Calculated properties

According to optPBE-vdW, NbAgCo4 in F-43m has a density of states within about 0.2 eV of the Fermi level of 1.456 states/eV per atom, a spin polarisation near the Fermi level of -59.54 %, a shear modulus (Hill average) of 77.91 GPa, a Young's modulus (Hill average) of 204.1 GPa, an elastic constant C11 of 269.1 GPa and an elastic constant C12 of 134.0 GPa.
According to PET-OMat-S (machine-learned potential), the calcium tin sulfide CaSnS2 in P4/nmm (started as P21/m) has a formation energy of -1.28 eV/atom.
At the r2SCAN-L level, Ti3AlC in Pm-3m (+1.5% uniaxial strain along [110]) shows a volume of 14.6 Å³/atom.
At the r2SCAN level, Na2MgZrS4 in P2/m shows a density of 2.987 g/cm³, a mean distance to the nearest neighbour of 2.642 Å, a lattice constant a of 6.510 Å, a lattice constant b of 3.771 Å, a lattice constant c of 6.909 Å and a β of the conventional cell of 108.3 °.
At the PBEsol level, the gold tin antimonide AuSnSb in Pmn2_1 shows a bulk modulus of 79 GPa.
According to r2SCAN, the magnesium mercury cadmium sulfide MgHgCdS3 in Imm2 (on the lattice of MgHgZnS3) (remark: without LO-TO splitting) has a highest zone-center phonon of 405 cm-1.
At the PBEsol level, the cesium nickel cobalt sulfide Cs2Ni2CoS4 in Fmmm shows a highest zone-centre vibration of the computed cell of 383.1 cm⁻¹ and a largest spin moment on one atom of 0.882 μB.
According to PBEsol, HfGeO4 in I4_1/a has a density of 8.550 g/cm³, a mean distance to the nearest neighbour of 1.836 Å, a lattice constant a of 4.843 Å, a lattice constant c of 10.44 Å and a mean distance from Hf to its 8 nearest neighbours of 2.176 Å. In experiments on it, a = 4.85, c = 10.5 Å (scheelite).
According to HSE06, the lithium yttrium ruthenium oxide LiY2RuO6 in P2_1/c (remark: not the ground state) has a volume of 11.2 Å³/atom.
According to r2SCAN, Cd2Cu5O7 in R3m has a density of 6.271 g/cm³, a mean distance to the nearest neighbour of 1.979 Å, a lattice constant a of 3.259 Å, a lattice constant c of 56.54 Å and a mean distance from the Cu site to its 4 nearest neighbours of 1.953 Å.
At the r2SCAN level, Al3As2Sb in P3m1 (at 1 GPa) shows a lowest optical phonon at the zone centre (negative if imaginary) of 39.14 cm⁻¹, a mean lattice thermal conductivity at 300 K of 34.84 W/(m K), a lattice thermal conductivity across the c axis at 300 K of 42.49 W/(m K) and a mean lattice thermal conductivity at 300 K with a single isotope of each element of 35.20 W/(m K).
At the r2SCAN level, CsInS2 in R-3m shows a formation energy of -1.07 eV/atom.